First-principles data

With DD-PBE0 on HSE06 geometries, we obtain for the point defect Mo_Ti in rutile (TiO₂) (charge +1, spin 1/2, about Cs symmetry, nucleus: Ti with 6 O at 1.93 to 2.01 Å, 3.61 Å from the atom with the most spin, mean of 2 alike) (remark: not checked against measurements; its structure isn't quite that of the measured centre) a quadrupole coupling eQVzz/h of ⁴⁷Ti of -17.9 MHz.